[hybrid DFT (HSE06)] C dangling bond (backed by three C, a C on a Si site of the top layer) with added H near the interface of SiO2 on the polar faces of 4H-SiC (model 4), 1.1 Å into the 4H-SiC from interface 1, the Si face, (0001), of 4H-SiC against SiO2 (remark: one site in one model; a lower structure may be missing; this method missed its lab check): binding energy (positive if bound) relative to interstitial H 7.2 Å into the 4H-SiC (Fermi level at the VBM of 4H-SiC) = 0.98 eV, binding energy (positive if bound) relative to interstitial H 7.2 Å into the 4H-SiC (Fermi level at mid-gap of 4H-SiC) = 4.03 eV, binding energy (positive if bound) relative to interstitial H 7.2 Å into the 4H-SiC (Fermi level at the CBM of 4H-SiC) = 2.88 eV